Calculated properties

crystal  symmetry  theory  formation energy per atom [eV per atom]
CaPbCr2O8  P-3m1, #164  r2SCAN  -2.1